Computed values

When Hf2BeGeTe (space group P-6m2) is calculated with r2SCAN+rVV10, the bulk modulus is 125 GPa.

When monoclinic LaCo3O6 (space group C2/m) is calculated with DFT (r2SCAN), the bulk modulus is 163 GPa.

We ran r2SCAN+U on Mg4MnO5 (space group R-3m) and found that its bulk modulus is 165 GPa.

We ran DFT (r2SCAN) on Y2Sc4SiS5 (space group C2/m) and found that its bulk modulus is 94 GPa.

We ran r2SCAN+rVV10 on orthorhombic AlSi4C4N (space group Pmc2_1) and found that its bulk modulus is 226 GPa.

When monoclinic Sr3Nb4O8Te (space group P2_1/m) is calculated with DFT (PBEsol), the bulk modulus is 117 GPa.

When K2CuZnSb2 (space group P-6m2) is calculated with r2SCAN+rVV10, the bulk modulus is 32 GPa.

When monoclinic Y3CO (space group C2/m) is calculated with DFT (r2SCAN), the bulk modulus is 96 GPa.

We ran r2SCAN+U on monoclinic V2P2O7 (space group C2/m) and found that its bulk modulus is 135 GPa.

We ran DFT (r2SCAN) on rhombohedral Sr2Zr7O16 (space group R-3) and found that its bulk modulus is 187 GPa.

We ran DFT (PBEsol) on cubic Zr3NbPd2N (space group Fd-3m) and found that its bulk modulus is 187 GPa.

When monoclinic HfTa5C5 (space group C2/m) is calculated with DFT (r2SCAN), the bulk modulus is 290 GPa.

We ran DFT (r2SCAN) on monoclinic Cs6Sr2Si2S8IBr (space group P2_1) and found that its bulk modulus is 15 GPa.

We ran r2SCAN+rVV10 on hexagonal RbBaP (space group P6_3/mmc) and found that its bulk modulus is 32 GPa.

We ran DFT (PBEsol) on tetragonal TaNb2N4 (space group P4/mmm) and found that its bulk modulus is 325 GPa.

When orthorhombic TiSn3O8 (space group Cmmm) is calculated with DFT (r2SCAN), the bulk modulus is 214 GPa.